Crystal; Symmetry; Theory; ρ [g/cm3]; Energy above the lowest-energy combination of other phases [meV/atom]; Cohesive energy (E_coh) [eV/atom]; Electronic density of states at the Fermi level N(E_F) [per eV per atom]
RbTa3Mo6Si18N36; P-6m2; r2SCAN meta-GGA; 4.42; 12; 6.06; 0.12